monoclinic HfO2 (space group P21/c), tungsten dopant on a hafnium site, charge -2, spin 1, about C1 symmetry, nucleus: W with 6 O at 2.03 to 2.36 Å, part of the defect and with the most spin
functional: r2SCAN on HSE06 geometries
remark: transition-metal guests' couplings missed their lab check; this charge is never the stable one; the orbital term is left out, and may be large; the isotropic part lacks core polarization; in a test radical the isotropic part was over 25% off the all-electron value
axial ¹⁸³W hyperfine coupling b (A∥ = a + 2b): 5.83 MHz

InGaZnO4 (space group P2/m), tungsten–vacancy defect pair (W_In–V_Zn), Ga and Zn ordered in rows, charge +2, spin 1/2, on the In site with 6 O at a mean 2.19 Å, about C1 symmetry, nucleus: W with 7 O at 1.80 to 2.38 Å, part of the defect, 4.26 Å from the atom with the most spin
functional: DFT-HSE06
remark: transition-metal guests' couplings missed their lab check; not fully relaxed; the isotropic part lacks core polarization; in a test radical the isotropic part was over 25% off the all-electron value
axial ¹⁸³W hyperfine coupling b (A∥ = a + 2b): -0.05 MHz